DFT results

1. Cu(C2SO4F3)2·4H2O (P-1, #2): r2SCAN+U+rVV10 μ_Cu 0.75 Bohr magnetons